Calculated properties

Within r²SCAN+rVV10//rev-vdW-DF2, NH2 adsorbed on the (211) surface of iridium precovered with 1.6 hfac per nm² (1.82 nm² cell, hfac: hexafluoroacetylacetonate) (remark: the same calculation in rev-vdW-DF2 missed its lab check on clean surfaces; the clean surface's cell may differ in width) is found to have a change in adsorption energy from the clean surface (positive if weaker) of -0.06 eV.
W-on-W(110) thermal ALD (WOCl4 → AlH3(N(CH3)3)) (doses: 10 Pa for 2 s then 100 Pa for 10 s, with 5 s purges) was studied in a mean-field microkinetic model on rev-vdW-DF2 (worse than guessing on published processes) (remark: this model missed its lab check; some by-products' volatility is assumed; saturation is unsure, as dense layers rebuild the surface; by-products leave only because the model's crowding weakens their binding; the cycles deposit an excess of the co-reactant's metal, off the film's composition, with solid C favoured; the co-reactant alone keeps depositing its own metal), where its net W growth per cycle (300 °C) equals 10 atoms/nm² and its net W growth per cycle (400 °C) equals 10 atoms/nm².
Within HSE06 on r²SCAN geometries, an O atom (bonded to 2 Ga and 1 Zn; 2.78 Å from the defect) at an O vacancy (charge 0; the missing O was bonded to 2 Ga and 1 Zn; nearest metals Ga at 1.2 Å, Ga at 1.7 Å, Zn at 2.7 Å, Ga at 3.1 Å and Zn at 3.3 Å) in Ga-Zn-O in the amorphous phase (Ga:Zn at. ratio 1:1) (remark: such values missed their lab check; a learned potential made the glass) is found to have a quadrupole coupling C_Q of ¹⁷O of 5.39 MHz.
A Ga atom (bonded to 5 O; 3.69 Å from the defect) at an O vacancy holding two H (charge 0; as two H on metals; the missing O was bonded to 4 In; nearest metals In at 2.1 Å, In at 2.2 Å, In at 2.4 Å, In at 2.6 Å and In at 3.8 Å) in amorphous In-Ga-Zn oxide (In:Ga:Zn = 3:1:1) was studied in HSE06 on r²SCAN geometries (remark: such values missed their lab check; a learned potential made the glass; the structure isn't a minimum in HSE06), where its quadrupole coupling C_Q of ⁷¹Ga equals 11.3 MHz.
interstitial H in amorphous In-Zn-O with an In/Zn atomic ratio of 1/3 (charge +1, as a hydroxyl whose O is bonded to Zn at 2.06 Å, Zn at 2.07 Å, Zn at 2.12 Å, with the next O 2.0 Å from H) was studied in r2SCAN meta-GGA (remark: a learned potential made the glass; this method's wavenumbers just missed their lab check), where its harmonic O-H stretch wavenumber equals 3632 cm-1, its O-H bond length equals 0.972 Å and its Bader charge of H equals 0.58 e.
Within rev-vdW-DF2//r²SCAN+rVV10, 4H-SiC(000-1):H (1 ML H on the top C layer) after substitution of 6.1 H nm⁻² by Br (0.98 nm² cell) (remark: on the hexagonally stacked one of this polytype's two terraces; r2SCAN+rVV10 missed its lab check on level shifts) is found to have a shift of the vacuum level from the unmodified surface (against the potential deep in the slab) of 1.53 eV.
The H–Mo complex (H_i–Mo_W) in 2H-tungsten(IV) selenide (2H polytype, at the measured lattice, charge +1, Cs symmetry, local vibrational mode: the highest of 3 found about its light atoms) was studied in r2SCAN meta-GGA, where its isotope shift of the harmonic wavenumber (D in place of the defect's H) equals -394.5 cm-1 and its harmonic H/D wavenumber ratio (D in place of the defect's H) equals 1.412.
Within r²SCAN+rVV10, a C atom (in C9H24HfN3; bonded to 3 H and C; one of 3 alike) of reacted Hf(NEtMe)4 (split into C9H24HfN3 (on Al and N) and C3H8N (on Al)) on bare AlN(10-10) (coverage 0.59 per nm²) (remark: other products may be lower) is found to have a shortest bond length C-H of 1.09 Å, a longest bond length C-H of 1.10 Å, a bond length C-C of 1.52 Å and a height above the adsorbate-free surface's top heavy atom of 2.6 Å.
Within rev-vdW-DF2//r²SCAN+rVV10, the reaction O-H* + FeCp2 → O-Fe(C5H5)* + CpH (first ligand exchange) on silanol-terminated SiO2(101) in the α-cristobalite structure, αOH = 4.9 OH/nm² (single silanols only) (1.63 nm² cell) (remark: not checked against measurements) is found to have an adsorption energy before reaction (negative if bound) of -0.62 eV, a reaction energy (from the separated reactants to the separated products) of 2.05 eV and a reaction energy (from the separated reactants to the separated products, at the best site found) of 1.98 eV.
The etch step (*N)2TiF2 + HF(g) + H2O(g) → (*N)TiF3 + *NH + H2O(g) (HF breaking the Ti-N back bond, with H2O as the proton's relay; once the site has reacted with 1 HF; Ti in place of the reacting Si atom; the site also has a dative bond to *NH2) on β-Si3N4(0001) with 6.0 NH2 and 6.0 NH per nm² (1.50 nm² cell) was studied in rev-vdW-DF2//r²SCAN+rVV10 (remark: not checked against measurements; a proton is already shared or passed in the adsorbed state), where its co-adsorption energy of both molecules before reaction (negative if bound) equals -1.36 eV.
Within r2SCAN meta-GGA, diffusion of interstitial F in titanium diboride [P6/mmm, No. 191] (at the highest saddle for diffusion within the (001) plane, F next to 2 B and 2 Ti) (remark: rough, from a coarse k-mesh) is found to have a relaxation volume of 12.8 Å³.
Within LAK on r²SCAN geometries, an O atom (bonded to 3 In and 1 Ga at 1.93 to 2.28 Å) in In-Ga-O in the amorphous phase (In:Ga at. ratio 2:1) (defect-free, quenched sample 7) (remark: such values missed their lab check; a learned potential made the glass) is found to have a quadrupole coupling C_Q of ¹⁷O of 3.11 MHz.
CH3O adsorbed on the Ru(0001) surface precovered with 5.9 × 10^14 Cl atoms/cm² (1.02 nm² cell) was studied in r²SCAN+rVV10//rev-vdW-DF2 (remark: the same calculation in rev-vdW-DF2 missed its lab check on clean surfaces), where its formation energy (against CH4(g), H2O(g) and H2(g)) equals 0.78 eV and its change in adsorption energy from the clean surface (positive if weaker) equals 0.46 eV.
Within HSE06 hybrid DFT, the Ga–Cl complex (Ga_Zr–Cl_O) in baddeleyite (zirconium oxide) (charge +1, spin 1/2, on the O site with 3 Zr at a mean 2.09 Å, about C1 symmetry, nucleus: O with 3 Zr at 2.10 to 2.18 Å and 1 O at 2.26 Å, 2.26 Å from the atom with the most spin) (remark: this charge is never the stable one) is found to have a principal ¹⁷O hyperfine value (smallest in size) of -0.55 MHz, a principal ¹⁷O hyperfine value (middle in size) of -1.51 MHz, a principal ¹⁷O hyperfine value (largest in size) of -152 MHz and a core-polarization part of the isotropic ¹⁷O hyperfine coupling of 43.3 MHz.
Within r²SCAN on r²SCAN+rVV10 geometries, an O atom (in CHO2; bonded to C; accepting 2 H bonds from O) of reacted HCOOH (split into CHO2 (on Hf) and H (on O)) on hydroxylated monoclinic HfO2 (001) facet with 7.6 μ-OH groups per nm² (coverage 0.95 per nm²) (remark: other products may be lower) is found to have a Bader charge of O (ground state) of -1.23 e, a Bader charge of O (with the core hole, counting its charge) of -0.69 e and an adsorbate's gain of Bader electrons with the core hole (which overstates the charge transfer) of 0.18.
The removal of one surface atom as NF3(g) on initially bare NbN(100) after substitution of 5.2 N per nm², each by 3 F (0.78 nm² cell) was studied in RPBE//r²SCAN+rVV10 (remark: not checked against measurements; a rebuilt layer, which a real surface needn't reach; an upper bound; the slab may be too thin), where its removal energy (at the easiest site found, with any ligands taken from the surface) equals 12.74 eV.
Within RPBE on r²SCAN geometries, vacancy-mediated migration of Nb in dititanium nitride [P4_2/mnm, No. 136] (on Ti's site, paired with a vacancy of Ti) (remark: not checked against measurements; activation energies built on it missed their lab check) is found to have a migration barrier (in all three dimensions) of 2.73 eV and a top of the highest hop in which the guest moves (above the lowest guest-vacancy pair) of 2.73 eV.
The band of the Mo-Cl stretch of Cl bonded to Mo (one mode per cell) at the reacting site after the step Si-H* + MoOCl4 → Si-MoOCl3* + HCl on H-terminated Si(100)-(2×1) (one H per dimer atom) (1.2 nm² cell) was studied in rev-vdW-DF2 (remark: the product may have lower forms), where its mean length of the stretching bonds equals 2.293 Å.
The P–O complex (P_In–O_P) in zinc-blende indium(III) phosphide [F-43m, No. 216] (charge +1, C3v symmetry, atom: the defect's P, with 3 P as neighbours) was studied in r2SCAN meta-GGA (remark: further local modes may be missing), where its single-atom (Einstein) wavenumber (stiffest axis, with all other atoms held) equals 292 cm-1, its single-atom (Einstein) wavenumber (middle axis, with all other atoms held) equals 291 cm-1 and its single-atom (Einstein) wavenumber (softest axis, with all other atoms held) equals 266 cm-1.
Within rev-vdW-DF2, Ni(PF3)4_ad on the NiAl(110) facet terminated by both Al and Ni and already bearing CH3CH(CH2)CH3 at a surface density of 1.8 nm⁻² (1.64 nm² cell) (remark: this method missed its lab check on clean surfaces) is found to have an adsorption energy (negative if bound) of -0.63 eV and a change in adsorption energy from the clean surface (positive if weaker) of -0.18 eV.
Within HSE06 hybrid DFT, Mn on Ga's site next to a vacancy of Ga in wurtzite GaN [P63mc] (charge -3, spin 2, about Cs symmetry, nucleus: N with 1 Mn at 1.83 Å and 2 Ga at 1.87 Å, 1.83 Å from the atom with the most spin) (remark: may be spin-contaminated) is found to have an isotropic ¹⁴N hyperfine coupling a of -0.91 MHz, an axial ¹⁴N hyperfine coupling b (A∥ = a + 2b) of -4.62 MHz, a quadrupole coupling eQVzz/h of ¹⁴N of -2.03 MHz, a field-gradient asymmetry η of 0.88, a net spin on the atom (in its Voronoi cell) of -0.255 electrons and a net s spin on the atom (in its PAW sphere) of -0.006 electrons.
A Ga atom (bonded to 6 O; to 5 O without the defect; 2.45 Å from the defect) at interstitial H (charge +1; as a hydroxyl; nearest metals Zn at 2.3 Å, Ga at 2.5 Å, Zn at 2.5 Å, In at 2.7 Å and Ga at 2.9 Å) in amorphous In-Ga-Zn oxide (In:Ga:Zn = 2:1:2) was studied in HSE06 on r²SCAN geometries (remark: such values missed their lab check; a learned potential made the glass), where its quadrupole coupling C_Q of ⁷¹Ga equals -12.7 MHz.
Within optB88-vdW//rev-vdW-DF2, adsorbed SiF3CH3 on Si–Ti-terminated C54-TiSi2(131) (lattice constants ordered a < b < c) (remark: the same calculation in rev-vdW-DF2 missed its lab check) is found to have an adsorption energy (negative if bound) of -0.87 eV and a formation energy (against CH4(g), SiH4(g), HF(g) and H2(g)) of -4.89 eV.
Within r²SCAN+rVV10, a surface Co atom (bonded to 9 Co, and to W of the adsorbate; 0.2 Å below the adsorbate-free surface's top heavy atom) beside intact adsorbed WF6 on bare (0001)-oriented cobalt surface (coverage 1.19 per nm²) (remark: partly dissociated, with a bond stretched by over 18%) is found to have a shortest bond length Co-Co of 2.28 Å, a longest bond length Co-Co of 2.53 Å and a bond length Co-W (to the adsorbate) of 2.34 Å.
a metal–ferroelectric–metal stack (P4mm PbZr0.5Ti0.5O3 (001) film, TiC (001) electrodes, short-circuited) (16 cation planes thick, ending in (Zr,Ti)O2 below and PbO above, ordered alloy, rock-salt TiC strained to fit the film, abrupt single-domain model, at the bottom electrode) was studied in TASK on r²SCAN+rVV10 geometries (remark: the same calculation in r2SCAN+rVV10 missed its lab check; the electrode is strained by up to 7.7%; carriers spilled into the film in r2SCAN+rVV10, so barriers and fields reflect a pinned band edge, not the interface; includes any change in the interface's bonding), where its change in the electron barrier on polarization switching (pointing away from the electrode minus toward it) equals 1.20 eV.
the aqueous conversion of [Fe(C2H7NO)(OH)(H2O)2]⁺ (distorted trigonal bipyramidal, quintet, ligand bound by 1 alcohol OH and 1 amine N, protonated at coordinated alcohol O) to [Fe(C2H7NO)(OH)(H2O)3]⁺ (trigonal bipyramidal, quintet, ligand bound by 1 amine N, protonated at alcohol O) (balanced by liquid water; ligand, in any protonation state: ethanolamine) was studied in PBE0-D3(BJ)/SMD//B3LYP-D4 with no outer waters (remark: not checked against measurements), where its standard Gibbs energy change at 25 °C equals 10.7 kJ/mol.
Ta replacing Nb in niobium trialuminide [I4/mmm, No. 139] was studied in PBEsol on r²SCAN geometries (remark: not checked against measurements), where its solution energy (against bulk Ta and bulk Nb) equals 0.41 eV.
RhCl2 adsorbed on (110)-oriented, Al/Rh-terminated RhAl after prior adsorption of 5.9 AlCl per nm² (1.01 nm² surface supercell) was studied in rev-vdW-DF2 (remark: the layer rearranges into a higher form than its reference, and a lower one may exist; an adsorbed state may be short-lived), where its net Bader charge on the adsorbate equals -1.65 e, its work function change on adsorption equals -0.15 eV and its highest harmonic wavenumber of the adsorbate equals 310 cm-1.
Within LAK + Landauer transport, Zn substituting for Al at the Σ5 (310)[001] symmetric tilt grain boundary in θ-CuAl2 (2.2 solute atoms per nm²) (remark: the same calculation in r2SCAN missed its lab check on pure metals' clean boundaries; may include another fault beside the boundary; may not be converged) is found to have a specific resistance added to the clean boundary's of 0.013 fΩ m², a specific resistance of 0.537 fΩ m², a mean electron reflection probability of 32.8 % and a Landauer conductance per area of 0.6109 ×10¹⁵ S/m².
Within HSE06 ΔSCF on r²SCAN+rVV10 geometries, an F atom (in F3S, which has no bond to the surface; bonded to S; F-S 1.57 Å; one of 2 alike) of reacted SF6 (split into F3S (with no bond to the surface), F (on In), F (on As) and F (on Ga)) on bare In0.5Ga0.5As(110) (coverage 0.69 per nm²) (remark: its lab check passed, but had no case like this; the alloy is an ordered stand-in; other products may be lower; less sure, as electrons probably drifted into a level that the hole pulls down; a charge-transfer final state, so the main line may lie higher) is found to have a core-level F 1s binding energy (from the vacuum level of the adsorbate-free surface, calibrated to one measured line) of 693.08 eV.
SnO2 (P42/mnm) with I on 1.04% of the O sites (5.7×10²⁰ cm⁻³) (periodic array of neutral dopants, at the undoped r2SCAN lattice, site symmetry m, no spin-orbit coupling) was studied in r2SCAN meta-GGA (remark: not checked against measurements; another form is close in energy, and other methods may prefer it), where its number of free electrons per dopant equals 1.
A Ga atom (bonded to 5 O; to 4 O without the defect; 3.72 Å from the defect) at an O vacancy with one H 2.3 Å away (charge -1; as H on metal; the missing O was bonded to 1 In and 3 Ga; the metals nearest to the vacant site are Ga at 1.6 Å, Ga at 1.7 Å, Ga at 2.3 Å, In at 2.7 Å and Ga at 3.3 Å) in In-Ga-O in the amorphous phase (In:Ga at. ratio 1:2) was studied in HSE06 on r²SCAN geometries (remark: such values missed their lab check; a learned potential made the glass; metals trap two of the electrons, and in HSE06 such forms are almost never as stable as charge +1), where its quadrupole coupling C_Q of ⁷¹Ga equals -7.5 MHz.